Task: estimate the DFT (r2SCAN) result for Ru on the Ni site at the (011) twin boundary in MnP-type NiSi (most stable site, one solute atom per 0.66 nm²).
Answer: shortest Ru-Si distance from the solute 2.28 Å, shortest Ru-Ni distance from the solute 2.70 Å, Bader charge of the Ru solute -1.10 e and Voronoi volume of the Ru solute 12.1 Å³